Computed values

Task: estimate the r2SCAN+rVV10 result for a Cl atom (in Cl2Ti; bonded to Ti, and to Mo of the surface) of reacted TiCl4 (split into Cl2Ti (on Mo and O) and 2 × Cl (on Mo)) on Mo(110) with half a monolayer of O adsorbed at three-fold hollows in a (2×1) pattern (θ = 0.89 nm⁻²) (remark: other products may be lower).
Answer: Cl-Ti bond distance 2.33 Å, distance from adsorbate Cl to the bonded surface Mo atom 2.53 Å and z coordinate relative to the highest non-hydrogen atom of the slab without adsorbate 1.4 Å